Computed values

According to r²SCAN, the (100) surface of Pr5B2C5 [P4/ncc] (ending in Pr over C and B) has a surface energy of 1.3 J/m2.
At the r²SCAN level, L12 Fe3Ga (110) [No. 221] (outermost layer a half-occupied layer of Fe, subsurface FeGa) shows an outer atoms move out from slab middle (Fe) of -0.19 Å.
At the r2SCAN with HSE06 band edges level, Ba3W2O9 [No. 167] (remark: only lower bounds) shows a p type limit above valence band of 1.20 eV and a n type limit below conduction band of 0.45 eV.
At the r2SCAN+rVV10 with HSE06 band edges level, Al on the Sn site in Ag2SnTeS2 [No. 44] shows a transition level above valence band (0/-1) of 0.04 eV and a transition level below conduction band (0/-1) of 0.90 eV.
At the r2SCAN with HSE06 band edges level, interstitial Ag in delafossite AgRhO2 shows a transition level above valence band (+1/0) of 2.05 eV and a transition level below conduction band (+1/0) of 0.06 eV.
At the r²SCAN level, TiSn3O8 [No. 71] shows a formation energy of -2.2 eV/atom.
At the r2SCAN+rVV10 level, the random-alloy phase of Ag0.35Cu0.65InTe2 [No. 122] shows a formation energy of -0.3 eV/atom.
According to r2SCAN+rVV10 with HSE06 band edges, a missing Cd atom in Cu2CdSnTe3S [No. 8] has a transition level above valence band (0/-1) of 0.03 eV, a transition level below conduction band (0/-1) of 0.69 eV, a transition level above valence band (-1/-2) of 0.13 eV and a transition level below conduction band (-1/-2) of 0.60 eV.
According to r²SCAN, La3CuO2S3 (100) [No. 62] (outermost layer S, subsurface LaO) has a tensile surface stress averaged over directions of 0.4 N/m.
At the DD-RSH-CAM level, Cl on the O site in tetragonal barium titanium oxide (site 1b at 0.5 0.5 0.04) (remark: further charges may be stable; By its imaginary polar vibration the perfect crystal would distort at 0 K, and these numbers are for the undistorted form) shows a transition level above valence band (+1/0) of 3.21 eV and a transition level below conduction band (+1/0) of 1.13 eV.
At the r²SCAN level, Mg_i migration in gallium(III) antimonide (GaSb) (q=+2) shows a migration barrier (in all three dimensions) of 0.66 eV.
According to r2SCAN with HSE06 band edges, interstitial Ca in ordered CaSe0.2S0.8 [No. 12] (in the growth that favours it most) (remark: further charges may be stable) has a formation energy with Fermi level at valence band top (charge +2) of -1.19 eV, a formation energy with Fermi level at valence band top (charge +1) of 1.85 eV and a formation energy with Fermi level at valence band top (charge 0) of 5.04 eV.